Calculated properties

Crystal; Space group; Functional; Net magnetic moment [μB/atom]
CaEu2Po3; P-3m1, No. 164; r2SCAN+rVV10; 2.33